First-principles data

crystal; symmetry; case; functional; remark; result
one W atom adsorbed on two Pd monolayers grown pseudomorphically on Ru(0001); -; -; transition-state theory on PBEsol; "not checked against measurements; the added element's arrangement is assumed; the prefactor is assumed, and may be tenfold off; only a scale, as the barrier is under 3 kT"; "hopping rate per path in the easiest direction at 250 °C 1.2e+12 s⁻¹; hopping rate per path in the easiest direction at 400 °C 2.5e+12 s⁻¹"
disilicon dinitride oxide; Cmc2_1; Co substituting for Si, spin-3 center in the +1 charge state, symmetry close to C1; r2SCAN on HSE06 geometries; -; "net spin magnetization summed over all Co sites 3.04 electrons; net spin magnetization summed over all N sites 2.33 electrons; net spin magnetization summed over all O sites 0.55 electrons; net spin magnetization summed over all Si sites 0.08 electrons"
pristine (110) face of RuAl; -; ordered monolayer of the amine C6H7N (R-NH2 → RNH2*, R = phenyl); BEEF-vdW on rev-vdW-DF2 geometries; "this kind of calculation missed its lab check; r2SCAN+rVV10's magnetism here may be an artefact; at one density or more, a ring has leant over, and binds through its carbons"; packing density with the lower energy per molecule (3.19 vs. 3.99) 3.19 molecules/nm²
N dangling bond (backed by two Si) near the interface of Si3N4 on GaN(1-100); -; 1.5 Å deep in a-Si3N4, measured from interface 1; DFT-HSE06; one site in one model; "total spin moment in charge state +1 0.00 μ_B; shortest interatomic distance from the N atom to a bonded neighbor, N, charge state +1 1.525 Å; intrinsic atomic orbital charge, N atom, q = +1 -0.71 e"